DFT results

Q: What does r²SCAN+SOC give for Ta2SrLi2S7 (#139) (remark: doubtful: the average over energy may be far from the value at the Fermi level itself, and can even change the other way)?
A: The density of electronic states g(E) within roughly 0.4 eV on either side of the Fermi level is 0.122 states/eV per atom.

Task: estimate the PBEsol result for cubic dititanium carbide (+1.5% biaxial strain in the (001) plane).
Answer: density of electronic states g(E) within roughly 0.4 eV on either side of the Fermi level 0.547 states/eV per atom

Task: estimate the optB86b-vdW result for ZrTiN2 (P2/m).
Answer: density of electronic states g(E) within roughly 0.4 eV on either side of the Fermi level 0.381 states/eV per atom

Task: estimate the PBE+D3(BJ) result for W2Hf2S7Se (Pm) (on the lattice of W2Mo2S7Se).
Answer: density of electronic states g(E) within roughly 0.4 eV on either side of the Fermi level 0.520 states/eV per atom

Q: What does SCAN give for Al8P2N3Sb3 (#156)?
A: The density of electronic states g(E) within roughly 0.4 eV on either side of the Fermi level is 0.240 states/eV per atom.

Task: estimate the PBE+D3(BJ) result for Re2W2S5Se3 (#156).
Answer: density of electronic states g(E) within roughly 0.4 eV on either side of the Fermi level 0.425 states/eV per atom, DOS spin polarization near E_F 16.75 % and maximum site-projected spin moment 0.372 μB

Q: What does PBEsol give for NiFeB2 (#26)?
A: The density of electronic states g(E) within roughly 0.4 eV on either side of the Fermi level is 0.403 states/eV per atom and the ΔE vs. Pmn21 order is 0.390 meV/atom.

Task: estimate the PBEsol result for RhTe2 (Pa-3).
Answer: density of electronic states g(E) within roughly 0.4 eV on either side of the Fermi level 0.631 states/eV per atom

Q: What does r2SCAN give for Ir6LiP4 (#187)?
A: The density of electronic states g(E) within roughly 0.4 eV on either side of the Fermi level is 0.369 states/eV per atom.

Q: What does revPBE give for indium metal (#166)?
A: The density of electronic states g(E) within roughly 0.4 eV on either side of the Fermi level is 0.450 states/eV per atom.

Q: What does r2SCAN give for Bi2Fe2Rb (#139) (spins alternating (110) planes)?
A: The density of electronic states g(E) within roughly 0.4 eV on either side of the Fermi level is 0.596 states/eV per atom and the maximum site-projected spin moment is 2.685 μB.

Task: estimate the PBE+D3(BJ) result for Zr4S3Se3Te2 (Pm) (on the lattice of Mo4S3Se3Te2).
Answer: density of electronic states g(E) within roughly 0.4 eV on either side of the Fermi level 0.694 states/eV per atom